r²SCAN with HSE06 band edges run on Ti2O(PO4)2 (No. 2), Al_Ti defect, Wyck. 2i, x/a = 0.14, y/b = 0.38, z/c = 0.31 (remark: further charges may be stable) finished: ZPL position for electron capture by a center of charge 0 = 3.25 eV, lattice relaxation energy for electron capture by the 0 charge state = 1.82 eV, mean phonon energy Eph for capture of an electron by the 0 charge state = 69 meV, Huang–Rhys factor (lower bound) for electron capture in the 0 charge state = 26.3, classical CC-diagram barrier to nonradiative electron trapping by a defect of charge 0 = 0.28 eV, emission peak energy for radiative electron capture in charge state 0 = 1.43 eV